With r2SCAN+rVV10//rev-vdW-DF2, we obtain for (CH3)2NNH2 adsorbed on Rh(111) precovered with 7.9 NH per nm² (1.01 nm² cell) (remark: the same calculation in rev-vdW-DF2 missed its lab check on clean surfaces; the slab's lower magnetic state isn't used; it binds differently on the clean surface) a change in adsorption energy from the clean surface (positive if weaker) of 1.24 eV.
With r2SCAN+rVV10//rev-vdW-DF2, we obtain for H2 on Mo(110) at an initial Cp coverage of 1.7 nm⁻² (in-plane cell area 1.75 nm²) (remark: the same calculation in rev-vdW-DF2 missed its lab check on clean surfaces; it may split as it lands; the clean surface's cell may differ in width) a change in adsorption energy from the clean surface (positive if weaker) of 0.00 eV.
With RPBE//rev-vdW-DF2, we obtain for NO* on PhEt-covered Ru(0001) (1.3 PhEt nm⁻²) (1.59 nm² cell, PhEt: ethylbenzene) (remark: the same calculation in rev-vdW-DF2 missed its lab check on clean surfaces; the clean surface's cell may differ in width) a change in adsorption energy from the clean surface (positive if weaker) of 0.14 eV.
With optB88-vdW//rev-vdW-DF2, we obtain for the NH2NH adsorbate on Ir(111) with an existing adlayer of 1.9 C5H4Me per nm² (in-plane cell area 1.61 nm²) (remark: the same calculation in rev-vdW-DF2 missed its lab check on clean surfaces; the clean surface's cell may differ in width) a change in adsorption energy from the clean surface (positive if weaker) of 0.49 eV.
With rev-vdW-DF2, we obtain for the C adatom on Al/Sc-terminated Al3Sc(111) at an initial N coverage of 14.6 nm⁻² (in-plane cell area 1.16 nm²) (remark: this method missed its lab check on clean surfaces; the surface itself rearranges; the layer rearranges into a higher form than its reference, and a lower one may exist; an adsorbed atom has sunk below the surface; the layer has a lower arrangement that the search missed; may include a further rebuilding of the surface) a change in adsorption energy from the clean surface (positive if weaker) of -0.64 eV.
Calculations on Si3H8 adsorbed on the Br-precovered Si-terminated C54-TiSi2(111) surface (8.8 Br/nm²) (in-plane cell area 1.36 nm²) with rev-vdW-DF2 (remark: this method missed its lab check on clean surfaces; the surface itself rearranges; the layer rearranges into a lower form than its reference; it may split as it lands; an adsorbed state may be short-lived; the search may have missed a lower arrangement of the layer; may include a further rebuilding of the surface; the layer is metastable; it binds differently on the clean surface) yield a change in adsorption energy from the clean surface (positive if weaker) of 0.48 eV.
With r2SCAN+rVV10//rev-vdW-DF2, we obtain for SiHCl2* on Si-terminated tetragonal MoSi2(112) precovered with 16.9 Si*/nm² (in-plane cell area 1.24 nm²) (remark: the same calculation in rev-vdW-DF2 missed its lab check on clean surfaces; the surface itself rearranges; the layer rearranges into a lower form than its reference; an adsorbed state may be short-lived; the layer has a lower arrangement that the search missed) a change in adsorption energy from the clean surface (positive if weaker) of -0.04 eV.
With r2SCAN+rVV10//rev-vdW-DF2, we obtain for AlH3(N(CH3)3) adsorbed on Al/Ni-terminated NiAl(110) precovered with 1.8 (Cp) per nm² (in-plane cell area 1.64 nm²) (remark: the same calculation in rev-vdW-DF2 missed its lab check on clean surfaces; the clean surface's cell may differ in width) a change in adsorption energy from the clean surface (positive if weaker) of 0.14 eV.
Calculations on Co(CO)3(NO) adsorbed on Co/Si-terminated CoSi(100) precovered with 6.8 Cl per nm² (1.17 nm² cell) with r2SCAN+rVV10//rev-vdW-DF2 (remark: the same calculation in rev-vdW-DF2 missed its lab check on clean surfaces; the surface itself rearranges; a bond is so stretched that an adsorbate may be little more than its pieces; the layer rearranges into a higher form than its reference, and a lower one may exist; a pose with a barely broken bond is lower; an adsorbed state may be short-lived; it may split as it lands; the slab's lower magnetic state isn't used) yield a change in adsorption energy from the clean surface (positive if weaker) of 0.29 eV.